DFT results

When Zn<sub>2</sub>Se<sub>3</sub>O (Pn-3m) is calculated with DFT (PBEsol) (remark: doubtful: the cell and its end members may not have kept one structure), the excess enthalpy over a mechanical mixture of Fm-3m ZnO<sub>2</sub> and Fm-3m ZnSe<sub>2</sub> is 103.8 meV atom⁻¹. We ran HISS on a (10-10) slab of Pd<sub>7</sub>Cu<sub>4</sub>Ga (P-3m1) (11.0 Å thick film) and found that its computed electronic band gap is 0.0 eV. When a (010) slab of In<sub>2</sub>AlSb<sub>3</sub> (Pmmn) (11.7 Å thick film) is calculated with DFT (PBEsol) (remark: doubtful), the density of electronic states g(E) within roughly 0.2 eV on either side of the Fermi level is 0.335 states/eV per atom. When the (110) surface of Cs2LiFeCl6 (Fm-3m) (7.1 Å film) is calculated with HSE12s (remark: not the ground state), the computed electronic band gap is 3.7 eV. When a neutral P-on-Al antisite (site 1 of 5) in In2Al5P4As3 (R3m) (42-atom cell, from the pure elements) is calculated with r2SCAN meta-GGA, the formation energy is 3.3 eV. When a nanosheet of MnPSe<sub>4</sub> (C2/m) (2 ML) is calculated with HSE06 hybrid DFT, the magnetic moment is 0.4 μB per atom. We ran OFR2 on Ta4Te7S (Pm) (remark: doubtful: the cells may differ in a second way, such as a distortion that only some of them made, so their differences needn't come from the stated change) and found that its density of electronic states g(E) within roughly 0.4 eV on either side of the Fermi level is 0.537 states/eV per atom. When a (110) slab of VCr<sub>2</sub>Mn (F-43m) (10.0 Å thick film) is calculated with DFT (PBEsol) (remark: doubtful), the E<sub>surf</sub> is 3.5 J/m². When the (010) surface of CaMg2Rh (Pnma) (3.9 Å film) is calculated with HISS (remark: doubtful: it includes the strain energy of another functional's geometry), the E<sub>surf</sub> is 0.7 J/m². We ran r²SCAN+D4 on SbPS3 (Pmn21) (remark: doubtful: it includes the strain energy of another functional's geometry) and found that its enthalpy of formation is -0.2 eV per atom. We ran PET-OMat-S (machine-learned potential) on manganese at the molybdenum position (next to 9 Ge) in TaMo<sub>3</sub>Ge<sub>7</sub>Si (Pm) (1 of 6 replaced) and found that its substitutional energy is 0.5 eV. We ran r²SCAN+SOC on gallium at the beryllium position (site 2 of 2) in Be<sub>2</sub>SnSiAs<sub>4</sub> (I-4) (1 of 10 replaced) (remark: doubtful: it includes the strain energy of another functional's geometry) and found that its substitutional energy is 0.9 eV. When fluorine at the oxygen position (2-fold site) in LN (LiNbO<sub>3</sub>) (Pm) (1 of 18 replaced) is calculated with SevenNet-0 (machine-learned potential), the substitutional energy is -0.8 eV. When a (10-11) slab of lanthanum yttrium oxide (LaYO<sub>3</sub>) (P6/mmm) (4.0 Å thick film) is calculated with r2SCAN meta-GGA, the computed electronic band gap is 3.1 eV. We ran rev-vdW-DF2 on AgAuAsPO4 (Pm) and found that its atomic volume is 16 A^3/atom. When BaAlAs<sub>2</sub>O<sub>8</sub> (P-3m1) is calculated with r2SCAN meta-GGA, the atomic volume is 15 A^3/atom. When CuGe2P3 (Imm2) is calculated with rev-vdW-DF2 (remark: doubtful: it includes the strain energy of another functional's geometry), the enthalpy of formation is -0.1 eV per atom. When KYSiSe<sub>4</sub> (P2<sub>1</sub>) is calculated with MACE-MPA-0 (machine-learned potential), the bulk modulus B is 22 GPa. We ran rev-vdW-DF2 on a sheet of Sn2SSe (Pmc21) (3 layers) and found that its cleavage energy E<sub>cl</sub> is 0.5 J/m². When a (110) slab of gallium (Ga) (Cmcm) (15.7 Å thick film) is calculated with DFT-LDA, the density of electronic states g(E) within roughly 0.4 eV on either side of the Fermi level is 0.383 states/eV per atom. When Ag substituting for W in WV2O6 (P42/mnm) (1 in 4) is calculated with HSE06 hybrid DFT, the substitutional energy is 7.0 eV. We ran MACE-MPA-0 (machine-learned potential) on Ag<sub>2</sub>Cu<sub>3</sub>Al (P2/m) and found that its enthalpy of formation is 0.0 eV per atom. We ran DFT (PBEsol) on tungsten at the aluminum position in B2 iron monoaluminide (1 of 16 replaced) and found that its substitutional energy is -0.3 eV. When ruthenium at the germanium position in α-PbO2-type germanium oxide (Pbcn) (1 of 8 replaced) is calculated with DD-r²SCANH, the computed widest DOS gap near the Fermi level E<sub>F</sub> is 3.156 eV, the computed energy separation between the highest filled and lowest empty states is 3.156 eV, the M<sub>tot</sub> per cell is 2 μ_B and the largest atomic spin magnetic moment is 1.618 μ_B. When undoped GeO2 (rutile, P42/mnm) is measured, the band gap is 4.68 eV.